Calculated properties

Crystal  Method  Remark  Shortest adsorbate-to-substrate I–Rh bond distance [Å]  Intramolecular I–H bond length of the adsorbed species [Å]
HI/Rh(111)  rev-vdW-DF2  some starts fell apart, so it may be short-lived  2.62  1.66